First-principles data

| compound | symmetry | functional | remark | formation enthalpy [eV/atom] |
|---|---|---|---|---|
| tetragonal Ga1 In2 P2 Sb1 | I4mm, no. 107 | r²SCAN+SOC | doubtful: it includes the strain energy of another functional's geometry | 0.1 |